Tantalum substituting for hafnium in Hf4InSn [P4/mcc, no. 124] (1 in 16) was studied in r2SCAN+rVV10, where its D(E) averaged from about 0.4 eV below to about 0.4 eV above EF equals 0.584 states/eV per atom.